Simulation summary

compound, space group, system, functional, result, measured
1T-SnSSe, -, +3% biaxial strain in the (0001) plane, PBE+D3(BJ), lowest ω_opt(Γ) (< 0 if imaginary) 141.2 1/cm, -
NiAs-type PtBi, P63/mmc, -, PBEsol, ρ 14.83 g/cm3; average distance from each atom to its closest neighbor 2.806 Å; a-axis lattice constant 4.364 Å; c-axis length 5.487 Å; average Bi-site bond length (6 nearest neighbors) 2.869 Å, "a = 4.315, c = 5.49 Å (NiAs type)"